1. Pm-3m RuAl(110) on I4/mmm Sr3Ti2O7(001): r²SCAN+rVV10 shortest distance across 1.85 Å, interface dipole 2.87 eV
2. cubic InSb(110)/tetragonal CdZnTe₂(100) [zincblende (110)] junction: HSE06 (remark: not checked against measurements) valence offset (film less substrate) 0.77 eV, conduction offset (film less substrate) -0.67 eV
3. sulfur substituting for arsenic at the Pd(001)/GaAs(001) interface, impurity sheet density 1.56×10¹⁴ cm⁻²: r²SCAN (remark: an idealized interface; this method failed its lab check on Si and Ge) shift of the electron barrier (doped less clean) -0.18 eV
4. AlAs0.1875P0.8125/In0.4375Al0.5625As on Al0.0625Ga0.9375As(001): HSE06 + spin-orbit coupling electron barrier from the first layer into the second 0.476 eV, hole barrier from the first layer into the second -0.661 eV, calculated first layer's gap 1.853 eV, calculated second layer's gap 1.668 eV
5. tetragonal ZnF₂(110) with an orthorhombic Ti₃B₄(001) overlayer: r²SCAN+rVV10 (remark: this method failed a lab check: work of separation) work of separation 1.58 J/m²
6. InₓGa₁₋ₓP (x = 0.5625)/GaP₁₋ₓSbₓ (x = 0.4375) heterojunction grown on GaAs(001): HSE06 + spin-orbit coupling electron barrier from the first layer into the second 0.255 eV, hole barrier from the first layer into the second -0.746 eV, calculated first layer's gap 1.835 eV, calculated second layer's gap 1.343 eV
7. boron substituted for aluminum or gallium at the interface between AlN and the GaN(0001) substrate, impurity sheet density 2.85×10¹⁴ cm⁻²: r²SCAN energy relative to the main interface site (in place of Ga, in the interior of GaN) 0.00 eV, energy relative to the main interface site (in place of Ga, in the fifth atomic layer of GaN) 0.00 eV, energy relative to the main interface site (in place of Ga, in the third atomic layer of GaN) 0.00 eV, energy relative to the main interface site (in place of Ga, in the first atomic layer of GaN) 0.00 eV, energy relative to the main interface site (in place of Al, in the second atomic layer of AlN) 0.12 eV, energy relative to the main interface site (in place of Al, in the interior of AlN) 0.14 eV
8. InSe(0001) (P6̄m2) contacted by trigonal NiTe₂(0001): r²SCAN+rVV10 with HSE06 band edges (remark: this method failed a lab check: a barrier's change between two metals on one substrate) electron barrier 0.08 eV, hole barrier 1.02 eV
9. orthorhombic Sb₂S₃(100) with a cubic GaAs(110) overlayer: r²SCAN+rVV10 work of separation 0.30 J/m², shortest distance across 2.54 Å, interface dipole 0.81 eV
10. 6H-SiC(0001̄)–PdTe₂ interface: r²SCAN with HSE06 band edges (remark: this method failed its lab check) electron barrier 0.90 eV, hole barrier 2.01 eV
11. wurtz-stannite Cu₂ZnSiS₄(110)/SnSe(100) (Pnma) junction: r²SCAN+rVV10 with HSE06 band edges valence offset (film less substrate) -0.32 eV, conduction offset (film less substrate) 1.40 eV
12. I-42d CuGaS2(110) on P2/c Lu2WO6(001): r²SCAN+rVV10 with HSE06 band edges valence offset (film less substrate) 2.71 eV, conduction offset (film less substrate) 0.15 eV
13. monoclinic La₂Si₂O₇(001)/chalcopyrite CaGeN₂(101) junction: r²SCAN+rVV10 with HSE06 band edges valence offset (film less substrate) -2.89 eV, conduction offset (film less substrate) 0.05 eV
14. Zn0.3125Cd0.625Mg0.0625S/Cd0.5Mg0.5S on GaAs(001): HSE06 + spin-orbit coupling electron barrier from the first layer into the second 0.302 eV, hole barrier from the first layer into the second 0.339 eV, calculated first layer's gap 2.485 eV, calculated second layer's gap 3.126 eV
15. crystalline Ta₃MoC₄/Al₂O₃ gate stack: r²SCAN with HSE06 band edges (remark: a learned potential made the glass; doubtful) hole barrier 4.285 eV
16. monoclinic BaTi₂O₅(001)/trigonal CaCd₂P₂(101̄1) junction: r²SCAN+rVV10 with HSE06 band edges valence offset (film less substrate) -2.67 eV, conduction offset (film less substrate) -0.72 eV
17. monoclinic Y₂Si₂O₇(110) contacted by rock-salt ThSe(100): r²SCAN+rVV10 with HSE06 band edges (remark: this method failed a lab check: a barrier's change between two metals on one substrate) electron barrier 1.41 eV, hole barrier 5.20 eV
18. cubic Rb₂S(110) with an orthorhombic ScGe₂(010) overlayer: r²SCAN+rVV10 (remark: this method failed a lab check: work of separation) work of separation 0.87 J/m²
19. hydrogen at an interfacial interstitial position in the NiSi(100)/Si(111) contact, impurity sheet density 0.65×10¹⁴ cm⁻²: r²SCAN (remark: the contact is strongly strained; an idealized interface; this method failed its lab check) segregation energy (from the interior of Si) -1.28 eV, segregation energy (from the interior of NiSi) -0.54 eV
20. hexagonal InGaO₃(0001) with a cubic Ca(111) overlayer: r²SCAN+rVV10 (remark: this method failed a lab check: work of separation) work of separation 3.42 J/m²
21. R-3 In6WO12(0001) on Cmce KO(111): r²SCAN+rVV10 with HSE06 band edges valence offset (film less substrate) -2.96 eV, conduction offset (film less substrate) -3.48 eV
22. Lu3W on amorphous HfO2: r²SCAN (remark: a learned potential made the glass; this method failed a lab check: effective work function on HfO₂) effective work function 3.322 eV
23. TiAl(101) on K-ended KMgF3(001) (cubic perovskite structure): r²SCAN+rVV10 (remark: the interface didn't stay intact) spacing 2.39 Å
24. hexagonal MoS₂(0001)/rhombohedral Sr₂NI(0001) junction: r²SCAN+rVV10 with HSE06 band edges valence offset (film less substrate) 0.57 eV, conduction offset (film less substrate) -0.78 eV
25. CrNb/HfSiO₄ gate stack: r²SCAN (remark: a learned potential made the glass) work function of the parted electrode 3.737 eV, unrelaxed work of separation 2.112 J/m²
26. AgMg(110) on rock salt-type HfC(110): r²SCAN+rVV10 spacing 2.10 Å
27. Fe(110) on ZrO₂(001) (tetragonal zirconia type): r²SCAN+rVV10 (remark: this method failed a lab check: a work of adhesion's change between two substrates) work of separation 1.82 J/m², work of adhesion (at most twice the metal's surface energy) 1.82 J/m², contact angle 111 degrees [experiment: Fe on ZrO2: work of adhesion = 1.37 J/m² (liquid metal, in Ar + H2, sessile drop contact angle)]
28. I4/mmm TiAl3(101) on R-3m LaCuO2(01-12): r²SCAN+rVV10 shortest distance across 1.82 Å, interface dipole 1.82 eV
29. NiAl(110) on Al₂O₃(100) (β-gallia type): r²SCAN+rVV10 (remark: this method failed a lab check: a work of adhesion's change between two substrates) work of separation 0.51 J/m², work of adhesion (at most twice the metal's surface energy) 0.51 J/m², contact angle 138 degrees
30. tetragonal BaHfN₂(001) with a fcc Ag(100) overlayer: r²SCAN+rVV10 (remark: this method failed a lab check: work of separation) work of separation 0.86 J/m²
31. cubic C(100) contacted by orthorhombic NiSi(001): r²SCAN+rVV10 with HSE06 band edges (remark: this method failed a lab check: a barrier's change between two metals on one substrate) electron barrier 4.46 eV, hole barrier 0.84 eV
32. TiSi₂(111) (Fddd) with a TaN(101̄1) (P6̄2m) overlayer: r²SCAN+rVV10 work of separation 2.30 J/m², shortest distance across 1.81 Å, contact potential -0.51 eV